With r2SCAN+D4, we obtain for HCl3O5 (space group P1) a magnetization M of 0.00 Bohr magnetons per atom. With r²SCAN, we obtain for BaPb(AsO4)2 (space group P321) a mass density of 5.60 g/cm³, an energy above the convex hull of competing phases of 60 meV per atom and a cohesive energy of 4.42 eV atom⁻¹. Calculations on Cu2O3 (space group R-3c) with r²SCAN yield a ferromagnetic stabilization energy relative to the lowest competing magnetic order of -133 meV per magnetic atom. Calculations on Mn2SnOF4 (space group Imm2) with r²SCAN yield a magnetization M of 0.00 Bohr magnetons per atom.